{"compound": "a-In-Ga-O (cation ratio In:Ga = 1:1)", "system": "O atom (bonded to 2 In and 2 Ga; 3.67 Å from the defect) at an O vacancy (charge 0; the missing O was bonded to 2 In and 2 Ga; nearest metals Ga at 1.3 Å, In at 1.9 Å, In at 2.2 Å, Ga at 2.6 Å and Ga at 3.6 Å)", "method": "r2SCAN", "remark": "not checked against measurements; a learned potential made the glass; with the core hole its sign may differ", "initial-state O 1s binding-energy shift (relative to its element's mean in the defect-free film) [eV]": -0.16, "initial-state O 1s binding-energy shift (relative to the same atom without the defect) [eV]": -0.07}
{"compound": "substitutionally W-doped MgZnO₂ (Pmc21, 6.25% of Mg sites, 1.3×10²¹ cm⁻³)", "system": "ordered alloy, neutral dopants (periodic supercell), pristine r2SCAN lattice, site symmetry C_s, spin-orbit coupling excluded", "method": "HSE06 on r²SCAN geometries", "remark": "not checked against measurements; another form is close in energy, and other methods may prefer it", "theoretical mean energy of the minority-spin W d level in the gap (above the valence band edge) [eV]": 3.36, "theoretical bottom of the minority-spin W d level in the gap (above the valence band edge) [eV]": 3.27, "theoretical top of the minority-spin W d level in the gap (above the valence band edge) [eV]": 3.44, "filling of the minority-spin W d level in the gap [%]": 100, "share on W of the minority-spin W d level in the gap [%]": 27}
{"compound": "clean GaP(001) with the (2×4) mixed-dimer reconstruction", "system": "reaction In(CH3)3(g) → In(CH3)2* + CH3* (dissociative adsorption; In(CH3)2 goes to the P atom and CH3 to the Ga atom) at the two atoms of one dimer (bare Ga and bare P), 2.36 nm² supercell", "method": "r²SCAN+rVV10", "zero-point correction to the adsorption energy before reaction [eV]": 0.03}
{"compound": "cobalt", "space_group": "#194", "system": "cleavage fracture on (101̄1) planes, bulk interplanar distance at the cut d = 1.56 Å", "method": "PBEsol", "largest atomic magnetic moment (at a rigid opening of 0.15 Å) [μB]": 1.68, "largest atomic magnetic moment (at a rigid opening of 0.3 Å) [μB]": 1.72, "largest atomic magnetic moment (at a rigid opening of 0.45 Å) [μB]": 1.76, "largest atomic magnetic moment (at a rigid opening of 0.56 Å) [μB]": 1.78, "largest atomic magnetic moment (at a rigid opening of 0.6 Å) [μB]": 1.79, "largest atomic magnetic moment (at a rigid opening of 0.8 Å) [μB]": 1.81}